formula  case  theory  remark  average Born effective charge of Sn along the a axis [e]  ⟨Z*bb⟩ of Sn [e]  average dynamical effective charge of tin in the c direction [e]  average Born effective charge of O along the a axis [e]  ⟨Z*bb⟩ of O [e]  average dynamical effective charge of oxygen in the c direction [e]
perovskite SrTiO3/SrSnO3 (001) superlattice  1/1 stacking of cation planes, fully relaxed cell, P1 symmetry, pseudocubic setting a ≤ b  PBEsol on r2SCAN+rVV10 geometries  not checked against measurements; its symmetry isn't settled  4.24  4.24  5.16  -2.66  -2.67  -2.69